Calculated properties

1. Au1 La1 Pt1 Sn2 (P4/nmm): r2SCAN meta-GGA Vzz(Pt) -3.30 ×10²¹ V/m², platinum electric field gradient (EFG) asymmetry parameter 0.00
2. brownmillerite Sr2In2O5 (Ima2), Cl replacing O, 8c site (0.14, 0.08, 0.44), most favorable growth conditions for this defect: r²SCAN with HSE06 band edges (remark: further charges may be stable) energy of formation for net charge +1 with the electron chemical potential at the VBM -0.61 eV
3. AgGaTe2 (I-42d), Mn on Ga's site: r²SCAN+rVV10 with HSE06 band edges (remark: further charges may be stable) (0/−) level relative to the valence band maximum 0.03 eV, (0/−) level's depth below the conduction band minimum 1.21 eV
4. Cd5 O1 S4 (I-4m2): r²SCAN+SOC (remark: The undoped crystal's own electrons and holes change the coefficient by 10 μV/K or more up to 10¹⁸ per cm³ at 900 K, and the second set's often at heavier doping and lower temperature too. Those values hang on the gap, and on giving electrons and holes the same relaxation time. r2SCAN usually makes a gap too narrow. HSE06 gives these bands a gap of 1.73 eV) thermopower S (undoped, a direction, 600 K) -732 uV/K, Seebeck coefficient along c at zero doping and T = 600 K -891 uV/K